| Crystal | Symmetry | System | Method | Result |
|---|---|---|---|---|
| K$_3$Cu$_8$S$_6$ | C2/m | - | r²SCAN | formation enthalpy -0.61 eV/atom |
| Cs2CaGeBr6 | Fm-3m | - | r²SCAN | calculated E$_g$^dir 3.57 eV |
| SrCa(BH4)3F | C2221 | - | r²SCAN | formation enthalpy -0.69 eV/atom |
| TlRhSnBr6 | P1 | - | vdW-DF-cx | cell volume per atom 28.6 Å³ per atom |
| Ba$_3$CdTiN$_4$ | P4/nmm | treated as non-magnetic | r²SCAN | cell volume per atom 20.1 Å³ per atom |
| Cs$_2$TlGaTe$_4$ | I-42m | - | r²SCAN | cell volume per atom 39.9 Å³ per atom |
| La$_2$Fe$_2$Co$_{12}$Zn$_3$ | R32 | - | r²SCAN | density ρ 8.22 g/cm^3; energy above the convex hull of competing phases 125 meV per atom; energy of cohesion 4.14 eV/atom; density of states at the Fermi energy 0.81 per eV per atom |
| γ-cadmium dihydroxide | - | - | r2SCAN+rVV10 | net magnetic moment μ 0.00 μB/atom |
| MnFeIn2O6 | P-6m2 | - | r2SCAN+U | max. atomic moment 3.85 Bohr magnetons; magnetization 0.00 T; min(E$_{non}$-FM) − E$_{FM}$ -92 meV per magnetic atom |
| breathing pyrochlore LiInCr$_4$O$_8$ | - | - | r2SCAN+U | density ρ 5.07 g/cm^3; energy above the convex hull of competing phases -3 meV per atom |
| Rb$_4$Pb$_2$Ti$_3$O$_7$ | P-1 | - | r2SCAN+rVV10 | net magnetic moment μ 0.00 μB/atom |
| AuSeBr | P2$_1$/m | - | HSE06+D3 | calculated band gap 1.16 eV |